Q: What does r2SCAN give for a neutral C interstitial in Ta2Mo3CrC6 [P3m1] (48-atom cell)?
A: The largest shift of a host atom is 0.080 Å.

Q: What does PBEsol give for Hf3Cu2Zn3 [P-62m]?
A: The density of states within about 0.4 eV of the Fermi level is 0.793 states/eV per atom.

Task: estimate the HLE17 result for Ru substituting for In in In2Si2O7 [C2/m] (1 in 6).
Answer: net spin moment of the cell 1.009 μB and largest spin moment on one atom 0.903 μB

Task: estimate the r²SCAN+D3(BJ) result for NbMoS₂Se₂ [No. 8].
Answer: mean spacing of the layers 6.144 Å

Task: estimate the r2SCAN result for the (100) surface of Sc₅GeTe₅ [No. 12] (6.0 Å thick film).
Answer: work function 4.10 eV

Q: What does r2SCAN give for V_Pd⁰ (site 5 of 5) in WPd₁₂Sn₃ [No. 123] (pure-element reservoirs, 32-atom supercell)?
A: The defect formation energy is 1.12 eV.

Q: What does LDA give for the (110) surface of Ti₅Ru₄Ga [No. 123] (8.7 Å thick film) (remark: doubtful: it includes the strain energy of another functional's geometry)?
A: The surface energy is 2.71 J/m².

Q: What does SevenNet-l3i5 (machine-learned potential) give for the (100) surface of Ba₂CuN₂ [No. 139] (6.0 Å thick film)?
A: The surface energy is 0.68 J/m².